First-principles data

Crystal & System & Method & Remark & Result \\
\hline
Ni(001)/La₂SiO₅(1̄01) (X1 oxyorthosilicate type) stack & - & r2SCAN+rVV10 & - & vertical distance across the interface 1.63 Å \\
S substituting for Ge or Si at the Ti₅Si₃(0001)/Si₀.₅Ge₀.₅(111) interface & 1.88×10¹⁴ per cm² & r2SCAN & another sort of site lies lower; a lone dopant may differ; an idealized interface; this method failed its lab check & n-type SBH 0.44 eV; p-type Schottky barrier height 0.16 eV \\
CoSi2 on diamond(001) & - & r2SCAN with HSE06 band edges & this method failed its lab check & n-type barrier height 4.52 eV; p-type barrier height 0.78 eV \\
film of LaCuOS(001) (P4/nmm) on Pr₂O₂Se(011̄1) (P3̄m1) & - & r2SCAN+rVV10 with HSE06 band edges & 4f levels left out & hole barrier from LaCuOS into Pr₂O₂Se 0.78 eV; electron barrier from Pr₂O₂Se into LaCuOS 0.63 eV \\